Calculated properties

compound; case; theory; remark; E_c,int from the path's maximum slope, forward direction [MV/cm]; E_c (intrinsic, max. path slope, backward) [MV/cm]
cation–anion codoped Pca2₁ HfO2 (Sc on 3.12% of cation sites, F on 1.56% of anion sites); σ = 0, one Hf31ScO63F SQS supercell, coherent polarization reversal with polar/spacer layer exchange; LDA; "the same calculation in r2SCAN+rVV10 missed its lab check; another path to the same state is lower; real films switch at far lower fields"; 23.0; 20.7
polar orthorhombic (Pca21) ZrO2 with Ca on 3.12% of the cation sites and compensating vacancies on 1.56% of the O sites; (001) film at -1% biaxial strain, one quasi-random Zr31CaO63 cell, uniform polarization reversal with the polar and spacer layers swapping roles; GGA-PBEsol; "the same calculation in r2SCAN+rVV10 missed its lab check; real films switch at far lower fields"; 7.8; 6.8
Ti-substituted Pca2₁ Hf0.5Zr0.5O2, 6.25% of cation sites; (111)-oriented film at -3% epitaxial strain, biaxial, one Hf15Zr15Ti2O64 special quasirandom structure, uniform switching in which polar layers become spacers and vice versa; GGA-PBEsol; "the same calculation in r2SCAN+rVV10 missed its lab check; real films switch at far lower fields"; 10.9; 10.8
Be and Hf co-doped wurtzite AlN (16.7% and 16.7% of cation sites, respectively); zero pressure, single Al32Be8Hf8N48 SQS realization, uniform (no nucleation or domain walls) switching through the layered hexagonal structure; LDA; "the same calculation in r2SCAN+rVV10 missed its lab check; real films switch at far lower fields"; 15.7; 15.1
polar orthorhombic (Pca21) HfO2 with Zr on 75% of the cation sites, with the dopants filling adjacent cation planes in turn, normal to the polar phase's a axis; stress-free, Zr24Hf8O64 cell, uniform polarization reversal through the tetragonal structure; r²SCAN; "the same calculation in r2SCAN+rVV10 missed its lab check; real films switch at far lower fields"; 12.2; 12.2
Ge-substituted Pca2₁ ZrO2, 6.25% of cation sites; (111)-oriented film at -2% epitaxial strain, biaxial, one Zr30Ge2O64 special quasirandom structure, uniform switching in which polar layers become spacers and vice versa; LDA; "the same calculation in r2SCAN+rVV10 missed its lab check; probably an upper bound; real films switch at far lower fields"; 9.1; 9.1
w-AlN:Y with Y at 8.33% of cation sites; zero pressure, single Al44Y4N48 SQS realization, uniform (no nucleation or domain walls) switching through the layered hexagonal structure; r2SCAN+rVV10; "this method missed its lab check; real films switch at far lower fields"; 28.8; 28.7
wurtzite GaN with B on 8.33% of the cation sites; (0001) film at 0% biaxial strain, one quasi-random Ga44B4N48 cell, uniform polarization reversal through the layered hexagonal structure; r²SCAN; "the same calculation in r2SCAN+rVV10 missed its lab check; real films switch at far lower fields"; 37.6; 38.3
w-Al0.83Sc0.17N:Ga with Ga at 8.33% of cation sites; zero pressure, single Al36Sc8Ga4N48 SQS realization, uniform (no nucleation or domain walls) switching through the layered hexagonal structure; r²SCAN; "the same calculation in r2SCAN+rVV10 missed its lab check; real films switch at far lower fields"; 24.4; 24.2
Ti-substituted Pca2₁ ZrO2, 6.25% of cation sites; (001)-oriented film at -1% epitaxial strain, biaxial, one Zr30Ti2O64 special quasirandom structure, uniform switching in which polar layers become spacers and vice versa; r2SCAN+rVV10; "this method missed its lab check; real films switch at far lower fields"; 10.6; 10.4
w-AlN:Gd with Gd at 16.7% of cation sites; Al40Gd8N48 SQS (one configuration), (0001) film strained biaxially by 0%, homogeneous +P to -P or reverse switching through the layered hexagonal structure; r²SCAN; "the same calculation in r2SCAN+rVV10 missed its lab check; real films switch at far lower fields"; 36.4; 35.7
ZrO2 in the polar orthorhombic Pca2_1 structure with Y replacing 3.12% and Sc replacing 3.12% of the cations, charge-balanced by vacancies on 1.56% of the O sites; stress-free, single Zr30YScO63 special quasirandom structure, collective polarization reversal through the nonpolar tetragonal intermediate; r2SCAN+rVV10; "this method missed its lab check; real films switch at far lower fields"; 8.4; 7.4
Zr-doped Pca21 HfO2, 25% of cation sites, with (100)-layered dopants occupying adjacent cation planes in sequence; stress-free Hf24Zr8O64 supercell, uniform ferroelectric switching through the tetragonal phase; GGA-PBEsol; "the same calculation in r2SCAN+rVV10 missed its lab check; real films switch at far lower fields"; 16.4; 16.1
wz-GaN; stress-free, uniform polarization reversal through the layered hexagonal structure; GGA-PBEsol; "the same calculation in r2SCAN+rVV10 missed its lab check; real films switch at far lower fields"; 39.2; 39.4
HfO2 (polar orthorhombic Pca2₁) doped with La on 6.25% of the cation sublattice and charge-balanced by vacancies on 1.56% of O sites; stress-free, single Hf30La2O63 special quasirandom structure, collective polarization reversal through the nonpolar tetragonal intermediate; GGA-PBEsol; "the same calculation in r2SCAN+rVV10 missed its lab check; the tetragonal structure is distorted; real films switch at far lower fields"; 18.8; 11.4
Hf0.5Zr0.5O2 in the polar orthorhombic Pca2_1 structure with La replacing 6.25% and Si replacing 3.12% of the cations, charge-balanced by vacancies on 1.56% of the O sites; fully relaxed, one Zr15Hf14La2SiO63 SQS, uniform shift-across (SA) switching path through Pbcm, O passing through the cation planes; r2SCAN+rVV10; "this method missed its lab check; includes an atom's hop to another site; real films switch at far lower fields"; 17.3; 17.8
polar orthorhombic (Pca21) HfO2; (111)-oriented film under +3% epitaxial (biaxial) strain, coherent switching in which polar and spacer layers interchange; LDA; "the same calculation in r2SCAN+rVV10 missed its lab check; real films switch at far lower fields"; 16.8; 16.8
HfO2 (polar orthorhombic Pca2₁) doped with In on 18.8% of the cation sublattice and charge-balanced by vacancies on 4.69% of O sites; fully relaxed, one Hf26In6O61 SQS, uniform shift-across (SA) switching path through Pbcm, O passing through the cation planes; r2SCAN+rVV10; "this method missed its lab check; real films switch at far lower fields"; 26.3; 19.1
cation–anion codoped Pca2₁ ZrO2 (Nb on 3.12% of cation sites, N on 1.56% of anion sites); stress-free, single Zr31NbO63N special quasirandom structure, collective polarization reversal through the nonpolar tetragonal intermediate; GGA-PBEsol; "the same calculation in r2SCAN+rVV10 missed its lab check; real films switch at far lower fields"; 10.1; 10.6
polar o-Hf0.5Zr0.5O2 co-doped on the cation sublattice with Ga (6.25%) and Ta (6.25%); stress-free, single Hf14Zr14Ga2Ta2O64 special quasirandom structure, collective polarization reversal through the nonpolar tetragonal intermediate; r2SCAN+rVV10; "this method missed its lab check; real films switch at far lower fields"; 9.1; 10.5
HfO2 (polar orthorhombic Pca2₁) doped with Ba on 3.12% of the cation sublattice and charge-balanced by vacancies on 1.56% of O sites; (111)-oriented film at +2% epitaxial strain, biaxial, one Hf31BaO63 special quasirandom structure, uniform switching in which polar layers become spacers and vice versa; GGA-PBEsol; "the same calculation in r2SCAN+rVV10 missed its lab check; real films switch at far lower fields"; 12.2; 12.2
polar orthorhombic (Pca21) Hf0.5Zr0.5O2 with La on 6.25% of the cation sites and compensating vacancies on 1.56% of the O sites; (111) film at +1% biaxial strain, one quasi-random Hf15Zr15La2O63 cell, uniform polarization reversal through the tetragonal structure; GGA-PBEsol; "the same calculation in r2SCAN+rVV10 missed its lab check; the tetragonal structure is no minimum here, so the path may pass by others; real films switch at far lower fields"; 9.7; 6.3
wurtzite ZnO with Mg on 33.3% of the cation sites; (0001) film at -2% biaxial strain, one quasi-random Zn32Mg16O48 cell, uniform polarization reversal through the layered hexagonal structure; GGA-PBEsol; "the same calculation in r2SCAN+rVV10 missed its lab check; real films switch at far lower fields"; 36.4; 35.8
polar o-Hf0.5Zr0.5O2 co-doped on the cation sublattice with Sc (3.12%) and Ta (3.12%); fully relaxed, one Hf15Zr15ScTaO64 SQS, uniform shift-across (SA) switching path through Pbcm, O passing through the cation planes; r2SCAN+rVV10; "this method missed its lab check; real films switch at far lower fields"; 15.6; 15.6